First-principles data

Formula	Space group	System	Method	Remark	Result
Al1 F3 H1 K1	Cmmm	-	r²SCAN+rVV10	-	volume 12.3 Å³/atom
(0001) Cd1 Li2 Te2 surface	P3m1	-	r²SCAN+rVV10	-	surface energy 0.27 J/m2
Ba1 Cs1 La1 Te7	Cmcm	-	r²SCAN, from the optical spectrum	-	plasma energy of the free electrons 6.13 eV
Ag2 Ge1 O4 Ra1	I222	-	r²SCAN	-	shear modulus 28 GPa; Young's modulus 74 GPa
Hf6NbN8	Fm-3m	-	r²SCAN	-	density 11.78 g/cm³; energy above competing phases 46 meV/atom; cohesive energy 7.35 eV/atom; states at Fermi level 0.26 per eV per atom
Mo2 O6 W1	Pbcn	-	r²SCAN+U with independent particles and r²SCAN+U's gap, where absorption reaches 1 per μm	by direct transitions alone, 0.14 eV above the indirect gap	photon energy at which absorption reaches 1 per μm 1.74 eV
Na3Au5S4	Ccce	(100) surface	r²SCAN	-	surface energy 0.31 J/m2
m-LaNbO4	-	temperature: 600	r²SCAN	-	lattice thermal conductivity along c at 600 K by the Boltzmann equation in r2SCAN 1.88 W/(m K)
Bi1 Sn2 Sr1	P4/mmm	-	r²SCAN	-	density 7.40 g/cm³; energy above competing phases 120 meV/atom; cohesive energy 3.04 eV/atom; states at Fermi level 0.65 per eV per atom
Sr2CdBiAs	Cmc21	(021) surface	r²SCAN+rVV10	may be polar	surface energy 0.75 J/m2
B1 Re2 Ta1	I-4	-	r²SCAN	-	calculated band gap 0.00 eV
(10-10) C2 Ga1 Ti3 surface	P63/mmc	-	r²SCAN	-	work function 3.86 eV